Q: What does BEEF-vdW give for YNi3AlB [P6/mmm, no. 191]?
A: The near-Fermi-level density of states (DOS, window half-width ≈ 0.4 eV) is 0.617 states/eV per atom.

Q: What does rMS-RPBEl give for SrRuO3 (SRO) [P63/mmc, no. 194]?
A: The computed band gap Eg is 0.00 eV.
As measured, SrRuO3 (Pnma) has a band gap of 0 eV (a metal, no gap).

Q: What does PBEsol give for ordered Ge0.25Si0.75 [Cmme, no. 67]?
A: The V/N is 21.9 A^3/atom.

Task: estimate the LDA result for RuNiAl [Cmcm, no. 63].
Answer: near-Fermi-level density of states (DOS, window half-width ≈ 0.2 eV) 0.909 states/eV per atom